Computed values

A nanosheet of ordered GaTe₀.₂₅Se₀.₂₅S₀.₅ was studied in PBE (remark: doubtful), where its ionization potential equals 5.23 eV.
trigonal CdHg₂Te₃ (space group #156) was studied in r2SCAN, where its a equals 4.651 Å and its unit-cell edge length c equals 11.37 Å.
Within PET-OMAD-S (machine-learned potential), Al5As4Sb (space group R3m) is found to have a bulk modulus B0 of 62 GPa.
Within r2SCAN, rhombohedral BAlSb₂ (space group #160) is found to have an enthalpy of formation of 0.24 eV/atom.
Within r2SCAN, alpha-niobium subcarbide(100) (space group #62) (slab thickness = 10.9 Å) is found to have a workfunction of 3.26 eV.
Li2Al2Si3GeO12 (space group P1) was studied in SevenNet-0 (machine-learned potential), where its enthalpy of formation equals -2.64 eV/atom.
Within PBE, orthorhombic CdCuGe(010) (space group #46) (slab thickness = 6.3 Å) (remark: doubtful: it includes the strain energy of another functional's geometry) is found to have an E_surf of 0.64 J/m².
Within PET-MAD-S 1.6 (machine-learned potential), the point defect V_W[0] in hexagonal tungsten monocarbide (space group #187) (+0.5% biaxial (0001) strain, 36-atom supercell, W-rich conditions) is found to have an E_f of 4.86 eV.